{"compound": "dimanganese nitride", "space_group": "#58", "method": "r2SCAN+rVV10", "net magnetic moment μ [Bohr magnetons per atom]": 1.7}
{"compound": "MoVS3Te", "space_group": "P3m1", "method": "rVV10", "net magnetic moment μ [Bohr magnetons per atom]": 0.1}
{"compound": "Zr₂CrFe₃", "space_group": "#166", "method": "hybrid DFT (HSE06)", "remark": "not the ground state", "net magnetic moment μ [Bohr magnetons per atom]": 1.5}
{"compound": "IrAsO₄", "space_group": "#109", "method": "vdW-DF-cx", "net magnetic moment μ [Bohr magnetons per atom]": 0.0}